Simulation summary

Calculations on BaSrMgReO6 (F-43m, cubic) (-1.5% uniaxial strain along [001]) with PBE yield a volume of 13 Å³ per atom.
With PET-MAD-S 1.6 (machine-learned potential), we obtain for Se (selenium) (Pbam, orthorhombic) (remark: doubtful: it includes the strain energy of another functional's geometry) an energy relative to the C2/m structure of -52.02 meV/atom.